Computed values

Crystal; System; Theory; Remark; Result
the reaction Al(CH2CHCH2)I2* → AlI2* + CH2CHCH2* on Al-terminated NiAl(100); -; r2SCAN+rVV10//rev-vdW-DF2; "this method puts whole depositions too far uphill; an adsorbate has partly split"; energy change of the surface reaction, each species adsorbed on its own -0.20 eV
CH₂OH* dissociation into CH₂* and OH* on Rh(100); -; rev-vdW-DF2; not checked against measurements; energy change of the surface reaction, each species adsorbed on its own -0.55 eV
α-cristobalite SiO₂(101) surface with 4.9 single silanol groups/nm²; "reaction O-GaEt2* + H → O-GaEt(CH2CH2)* + H2 (hydrogen abstraction by a radical; following O-H* + GaEt3 → O-GaEt2* + C2H6; the grafted Ga is bonded to one O and one OH of the surface), 1.63 nm² cell"; r2SCAN+rVV10; not checked against measurements; "overall reaction energy ΔE (isolated reactants → isolated products) -0.40 eV; ΔE (separated reactants → adsorbed products, before desorption) -0.42 eV; energy required to desorb the gaseous product 0.03 eV"
the reaction CHC* → C2* + H* on Ru(0001) precovered with 11.8 F per nm²; 1.02 nm² cell; rev-vdW-DF2; "not checked against measurements; the layer rearranges into a higher form than its reference, and a lower one may exist"; energy change of the surface reaction, each species adsorbed on its own 1.27 eV
the reaction HCOOH* → HCO* + OH* on Mo(321) precovered with 1.8 acac per nm²; 1.67 nm² cell, acac: acetylacetonate; optB88-vdW//rev-vdW-DF2; "not checked against measurements; the layer has a lower arrangement that the search missed"; energy change of the surface reaction, each species adsorbed on its own -1.83 eV
the reaction SiH2I2* → SiHI2* + H* on Si-terminated IrSi(011) (axes b < a < c) precovered with 4.4 PF3 per nm²; 1.57 nm² cell; optB88-vdW//rev-vdW-DF2; "not checked against measurements; an adsorbed state may be short-lived"; energy change of the surface reaction, each species adsorbed on its own 0.18 eV
the reaction Mo(NH2)(PF3)3* → Mo(NH2)(PF3)2* + PF3* on Mo/N-terminated β-Mo2N(001); -; rev-vdW-DF2; this method puts whole depositions too far uphill; energy change of the surface reaction, each species adsorbed on its own 0.29 eV
elementary step AlClI₂* → AlClI* + I* on the Al/Cu-terminated η2-CuAl(001) surface, with cell axes ordered b < c < a; -; RPBE//rev-vdW-DF2; this method puts whole depositions too far uphill; energy change of the surface reaction, each species adsorbed on its own 0.09 eV